compound & space group & functional & bulk modulus [GPa] \\
\hline
Ga2AlNAs2 & P3m1 & DFT (PBEsol) & 83 \\
CaHgO2 & C2/m & DFT-LDA & 83 \\
HfTiS4 (hafnium titanium sulfide) & Imma, orthorhombic & SG4 & 48 \\
intermetallic Hf2TiGa2 & P4/mbm, tetragonal & PET-OMat-S (machine-learned potential) & 118 \\